DFT results

Crystal & Case & Theory & Remark & Electric quadrupole coupling constant C_Q of the O-17 nucleus [MHz] \\
\hline
InGaZnO$_4$ (amorphous, quench rate = 3 K/ps) & O atom (bonded to 2 In and 1 Ga; to 2 In and 2 Ga without the defect; 2.62 Å from the defect) at an O vacancy (charge 0; the missing O was bonded to 3 Ga; nearest metals Ga at 1.7 Å, Ga at 1.9 Å, Ga at 2.4 Å, Ga at 2.8 Å and Zn at 3.3 Å) & LAK on r²SCAN geometries & such values missed their lab check; a learned potential made the glass & 3.38 \\